With r2SCAN meta-GGA, we obtain for Be₄Se₃S (I4mm) (remark: doubtful: it includes the strain energy of another functional's geometry) an energy of mixing from BeSe and BeS in the P4/nmm structure of 2.812 meV/atom.
Calculations on Be₂SeS (Imma) with r2SCAN meta-GGA (remark: doubtful: it includes the strain energy of another functional's geometry) yield an energy of mixing from BeSe and BeS in the P4/nmm structure of 0.647 meV/atom.